First-principles data

formula	space group	theory	largest screened d-shell local moment in the paramagnetic phase [μ_B]	largest unscreened (instantaneous) d-shell local moment [μ_B]	mass enhancement m*/m
ScMnFe2C	P4/mmm	PBEsol+DMFT	1.428	2.292	2.655